Task: estimate the PBE0-D3(BJ) result for gaseous SiI3CH2CHCH2.
Answer: maximum silicon–iodine bond distance 2.44 Å